We ran HSE06@PBE on Mg2Zn2STe3 [Pm] (+0.8% biaxial strain in the (001) plane) and found that its calculated band gap is 1.4 eV. When Ge3Si3N8 [P-6] (+2% biaxial strain in the (0001) plane) is calculated with PBE+D3, the calculated band gap is 2.6 eV.